- methylated amorphous SiO2 (a model of SiOCH), with 2.8 Si-CH3 and 1.4 OH per nm², reaction O-H* + CoCp(CO)2 → O-Co(CO)2* + CpH (CoCp(CO)2 = dicarbonyl(cyclopentadienyl)cobalt) at a full inhibitor layer of bis(dimethylamino)dimethylsilane (bound by SiMe2(NMe2)2 + H* → SiC4H12N* + C2H7N; 0.7 per nm²), 1.45 nm² cell, gas at 10 Pa: transition-state theory on HSE06-D3(BJ)//r2SCAN+rVV10 (remark: not checked against measurements; one patch of a glass that a learned potential made; the slab may have a lower form; with estimated vibrations) log₁₀ of the net reaction rate per surface site (s⁻¹) at 150 °C, side reactions ignored -19.0, log₁₀ of the net reaction rate per surface site (s⁻¹) at 250 °C, side reactions ignored -15.3, log₁₀ of the net reaction rate per surface site (s⁻¹) at 350 °C, side reactions ignored -13.0
- the reaction Ru(tmm)(CO)3* + O* → Ru(CO)3* + CH2C(CH2)CH2O* on Ru(10-15), tmm: trimethylenemethane: rev-vdW-DF2 (remark: this method puts whole depositions too far uphill) reaction energy with each species adsorbed separately 0.36 eV
- Cu2O(100) with 5.6 bridging OH/nm² (model of native copper oxide), reaction [C4H9O3P]H* + MoCl5 → [C4H9O3P]MoCl4* + HCl at a full inhibitor layer of butylphosphonic acid (bound by BuPO3H2 + OH* → PC4H10O3* + H2O; 5.6 per nm²), less one molecule per cell,, supercell area of 1.43 nm²: optB88-vdW//r2SCAN+rVV10 (remark: not checked against measurements; from a constrained structure, not a true saddle; the reference layer relaxed to a lower form; the true top may be higher) apparent activation energy relative to the separated reactants 0.89 eV
- bare Cu(111), C atom (in C8H8O2Ru; bonded to O and Ru, and to Cu of the surface; one of 2 alike) of reacted tricarbonyl(1,3-cyclohexadiene)ruthenium (split into C8H8O2Ru (on Cu) and CO (on Cu)), coverage 1.14 per nm²: r2SCAN+rVV10 (remark: other products may be lower) internuclear distance of the carbon-oxygen bond 1.16 Å, internuclear distance of the carbon-ruthenium bond 1.91 Å, d(C–Cu_surf) 2.21 Å, height above the topmost non-hydrogen atom of the adsorbate-free surface 2.3 Å